First-principles data

With r2SCAN meta-GGA, we obtain for K2VO6P (P2_1/c) an average phonon frequency of the K atoms of 119 cm⁻¹, an average phonon frequency of the V atoms of 384 cm⁻¹, an average phonon frequency of the P atoms of 630 cm⁻¹ and an average phonon frequency of the O atoms of 472 cm⁻¹.

Calculations on RuAlInO6 (P-31c) with r2SCAN meta-GGA yield an average phonon frequency of the In atoms of 151 cm⁻¹, an average phonon frequency of the Al atoms of 387 cm⁻¹, an average phonon frequency of the Ru atoms of 271 cm⁻¹ and an average phonon frequency of the O atoms of 461 cm⁻¹.

Calculations on LiHSO4 (lithium hydrogen sulfate) (P2_1/c) with r²SCAN+rVV10 yield an average phonon frequency of the Li atoms of 396 cm⁻¹, an average phonon frequency of the H atoms of 1623 cm⁻¹, an average phonon frequency of the S atoms of 684 cm⁻¹ and an average phonon frequency of the O atoms of 510 cm⁻¹.

Calculations on CrAlIn2O6 (R3) with r²SCAN+U yield an average phonon frequency of the In atoms of 175 cm⁻¹, an average phonon frequency of the Al atoms of 394 cm⁻¹, an average phonon frequency of the Cr atoms of 321 cm⁻¹ and an average phonon frequency of the O atoms of 469 cm⁻¹.

Calculations on ZnCu2GeTeS3 (Cm) with r2SCAN meta-GGA yield an average phonon frequency of the Cu atoms of 119 cm⁻¹, an average phonon frequency of the Zn atoms of 138 cm⁻¹, an average phonon frequency of the Ge atoms of 193 cm⁻¹, an average phonon frequency of the Te atoms of 126 cm⁻¹ and an average phonon frequency of the S atoms of 264 cm⁻¹.

With r2SCAN meta-GGA, we obtain for Ga8As7N (F-43m) an average phonon wavenumber of 196 cm⁻¹, a Debye temperature ΘD based on the mean phonon frequency ⟨ω⟩ of 376 K, a largest phonon band gap of 105 cm⁻¹, a zero-point energy correction of 36.4 meV atom⁻¹ and a specific isochoric heat capacity cv at T = 298 K of 0.333 kJ/(kg K).

With r2SCAN meta-GGA, we obtain for ScB4 (P4/mbm) an average phonon frequency of the Sc atoms of 163 cm⁻¹ and an average phonon frequency of the B atoms of 686 cm⁻¹.

Calculations on Cs3RbK2Bi2 (P3m1) with r²SCAN+rVV10 yield an average phonon frequency of the Cs atoms of 47 cm⁻¹, an average phonon frequency of the Rb atoms of 53 cm⁻¹, an average phonon frequency of the K atoms of 90 cm⁻¹ and an average phonon frequency of the Bi atoms of 48 cm⁻¹.

Calculations on ordered CuIn0.75Al0.25Se2 (P1) with r2SCAN meta-GGA yield an average phonon frequency of the Cu atoms of 113 cm⁻¹, an average phonon frequency of the In atoms of 122 cm⁻¹, an average phonon frequency of the Al atoms of 300 cm⁻¹ and an average phonon frequency of the Se atoms of 156 cm⁻¹.

With r²SCAN+rVV10, we obtain for CdI2 (cadmium iodide) (R-3m) an average phonon frequency of the Cd atoms of 83 cm⁻¹ and an average phonon frequency of the I atoms of 78 cm⁻¹.

Calculations on Mn2VSbO6 (P21/c) with r²SCAN+U yield an average phonon frequency of the Mn atoms of 182 cm⁻¹, an average phonon frequency of the V atoms of 290 cm⁻¹, an average phonon frequency of the Sb atoms of 242 cm⁻¹ and an average phonon frequency of the O atoms of 432 cm⁻¹.

Calculations on ZnS (zinc sulfide) (P3m1) with r2SCAN meta-GGA yield an average phonon frequency of the Zn atoms of 151 cm⁻¹ and an average phonon frequency of the S atoms of 277 cm⁻¹.

With r2SCAN meta-GGA, we obtain for C16 NiZr2 an average phonon frequency of the Zr atoms of 134 cm⁻¹ and an average phonon frequency of the Ni atoms of 161 cm⁻¹.

Calculations on CsNpP2O8 (P-3) with r2SCAN meta-GGA yield an average phonon frequency of the Cs atoms of 50 cm⁻¹, an average phonon frequency of the Np atoms of 140 cm⁻¹, an average phonon frequency of the P atoms of 616 cm⁻¹ and an average phonon frequency of the O atoms of 463 cm⁻¹.

Calculations on BeMgSe2 (Cm) with r2SCAN meta-GGA yield an average phonon frequency of the Mg atoms of 261 cm⁻¹, an average phonon frequency of the Be atoms of 427 cm⁻¹ and an average phonon frequency of the Se atoms of 150 cm⁻¹.

With r2SCAN meta-GGA, we obtain for Pd4ZrHf2Sb4 (I-42m) an average phonon frequency of the Hf atoms of 122 cm⁻¹, an average phonon frequency of the Zr atoms of 174 cm⁻¹, an average phonon frequency of the Pd atoms of 147 cm⁻¹ and an average phonon frequency of the Sb atoms of 137 cm⁻¹.

Calculations on TbB3O6 (terbium metaborate) (Pbcn) with r2SCAN meta-GGA yield an average phonon frequency of the Tb atoms of 132 cm⁻¹, an average phonon frequency of the B atoms of 888 cm⁻¹ and an average phonon frequency of the O atoms of 550 cm⁻¹.

Calculations on Na3Ca3AlP4 (P63mc) with r2SCAN meta-GGA yield an average phonon frequency of the Na atoms of 160 cm⁻¹, an average phonon frequency of the Ca atoms of 165 cm⁻¹, an average phonon frequency of the Al atoms of 308 cm⁻¹ and an average phonon frequency of the P atoms of 225 cm⁻¹.

With r2SCAN meta-GGA, we obtain for Al2GeO4(OH)2 (C2/c) an average phonon frequency of the Al atoms of 428 cm⁻¹, an average phonon frequency of the Ge atoms of 304 cm⁻¹, an average phonon frequency of the O atoms of 516 cm⁻¹ and an average phonon frequency of the H atoms of 1653 cm⁻¹.

Calculations on Nb2Mg3O8 (C2/m) with r2SCAN meta-GGA yield an average phonon frequency of the Mg atoms of 320 cm⁻¹, an average phonon frequency of the Nb atoms of 273 cm⁻¹ and an average phonon frequency of the O atoms of 453 cm⁻¹.

With r2SCAN meta-GGA, we obtain for AlPd2Ca2 (C2/c) an average phonon frequency of the Ca atoms of 157 cm⁻¹, an average phonon frequency of the Pd atoms of 109 cm⁻¹ and an average phonon frequency of the Al atoms of 242 cm⁻¹.

With r2SCAN meta-GGA, we obtain for PbCaSr (Pnma) an average phonon frequency of the Sr atoms of 86 cm⁻¹, an average phonon frequency of the Ca atoms of 155 cm⁻¹ and an average phonon frequency of the Pb atoms of 65 cm⁻¹.

With r2SCAN meta-GGA, we obtain for BaMg4Ge3 (P4/mmm) an average phonon wavenumber of 172 cm⁻¹, a Debye temperature ΘD based on the mean phonon frequency ⟨ω⟩ of 330 K, a largest phonon band gap of 13 cm⁻¹, a zero-point energy correction of 32.0 meV atom⁻¹ and a specific isochoric heat capacity cv at T = 298 K of 0.413 kJ/(kg K).

Calculations on CdBaS2 (Pnma) with r²SCAN+rVV10 yield an average phonon frequency of the Ba atoms of 89 cm⁻¹, an average phonon frequency of the Cd atoms of 90 cm⁻¹ and an average phonon frequency of the S atoms of 206 cm⁻¹.

With r2SCAN meta-GGA, we obtain for HgCd4O5 (C2/m) an average phonon wavenumber of 211 cm⁻¹, a Debye temperature ΘD based on the mean phonon frequency ⟨ω⟩ of 406 K, a largest phonon band gap of 0 cm⁻¹, a zero-point energy correction of 39.3 meV atom⁻¹ and a specific isochoric heat capacity cv at T = 298 K of 0.307 kJ/(kg K).

With r²SCAN+U, we obtain for MnNiAg2O4 (P2/m) an average phonon frequency of the Ag atoms of 127 cm⁻¹, an average phonon frequency of the Ni atoms of 237 cm⁻¹, an average phonon frequency of the Mn atoms of 329 cm⁻¹ and an average phonon frequency of the O atoms of 465 cm⁻¹.

With r²SCAN+rVV10, we obtain for NdCsS2 (R-3m) an average phonon frequency of the Cs atoms of 63 cm⁻¹, an average phonon frequency of the Nd atoms of 110 cm⁻¹ and an average phonon frequency of the S atoms of 206 cm⁻¹.

Calculations on Al2CaSe2S2 (Cccm) with r2SCAN meta-GGA yield an average phonon frequency of the Ca atoms of 127 cm⁻¹, an average phonon frequency of the Al atoms of 323 cm⁻¹, an average phonon frequency of the Se atoms of 145 cm⁻¹ and an average phonon frequency of the S atoms of 243 cm⁻¹.

Calculations on CuSb2Xe4F20 (I-4) with r²SCAN+rVV10 yield an average phonon frequency of the Cu atoms of 212 cm⁻¹, an average phonon frequency of the Sb atoms of 241 cm⁻¹, an average phonon frequency of the Xe atoms of 110 cm⁻¹ and an average phonon frequency of the F atoms of 293 cm⁻¹.

Calculations on MoCa2O4 (Pbca) with r²SCAN+U yield an average phonon frequency of the Ca atoms of 222 cm⁻¹, an average phonon frequency of the Mo atoms of 244 cm⁻¹ and an average phonon frequency of the O atoms of 401 cm⁻¹.

With r²SCAN+U, we obtain for Fe2CuAgO4 (P-6m2) an average phonon frequency of the Ag atoms of 119 cm⁻¹, an average phonon frequency of the Cu atoms of 158 cm⁻¹, an average phonon frequency of the Fe atoms of 238 cm⁻¹ and an average phonon frequency of the O atoms of 445 cm⁻¹.

With r²SCAN+rVV10, we obtain for Cd2HgSe3 (Cc) an average phonon frequency of the Hg atoms of 58 cm⁻¹, an average phonon frequency of the Cd atoms of 98 cm⁻¹ and an average phonon frequency of the Se atoms of 148 cm⁻¹.